First-principles data

We ran r2SCAN on Al9In3N2 in P-3m1 and found that its volume is 17.3 Å³/atom.